First-principles data

Crystal, Space group, Method, Calculated band gap E_g [eV]
BaCF, C2/m, HISS, 5.24